Simulation summary

[r2SCAN] monoclinic Pu3Cs4Si4O17 in #12: effective DOS Nv (T = 300 K) = 4.5e+20 per cm³, separation of the two highest valence bands in the VBM spin channel = 0.13 eV, energy spacing ΔE between the α- and β-spin valence-band tops = 1.22 eV